{"formula": "InZn₃Ag₄Sr₂", "sg": "P4̄m2, No. 115", "case": "neutral Zn vacancy defect (Vac_Zn) (4-fold site), supercell of 30 atoms", "xc": "OFR2", "density of states within about 0.4 eV of the Fermi level [states/eV per atom]": 0.469}
{"formula": "MoMnIr2", "sg": "P4/mmm", "case": "neutral N interstitial, 32-atom cell", "xc": "r²SCAN", "remark": "doubtful", "density of states within about 0.4 eV of the Fermi level [states/eV per atom]": 0.636, "spin polarisation near the Fermi level [%]": -1.28, "net spin moment of the cell [μB]": 11.07, "largest spin moment on one atom [μB]": 2.747}
{"formula": "Sn₅Ge₇", "sg": "P3, No. 143", "case": "Mn-for-Sn substitution (Mn_Sn) (next to 1 Ge and 3 Sn), site fraction 1/15", "xc": "optB88-vdW", "density of states within about 0.4 eV of the Fermi level [states/eV per atom]": 0.183, "spin polarisation near the Fermi level [%]": 13.23, "net spin moment of the cell [μB]": 3.74, "largest spin moment on one atom [μB]": 3.537}
{"formula": "TaFePt14", "sg": "P4/mmm", "xc": "r2SCAN+rVV10", "density of states within about 0.4 eV of the Fermi level [states/eV per atom]": 0.928, "spin polarisation near the Fermi level [%]": -2.43, "largest spin moment on one atom [μB]": 3.603}